Calculated properties

Compound & Symmetry & Case & Theory & Calculated band gap [eV] \\
\hline
Zr2Sn3S7Se3 & Cm, no. 8 & freestanding sheet, 1-layer-thick film & r2SCAN+D3(BJ) & 1.24 \\
In5PAs2Sb2 & I-4m2 & (100) surface, 8.8 Å film & r2SCAN meta-GGA & 0.89 \\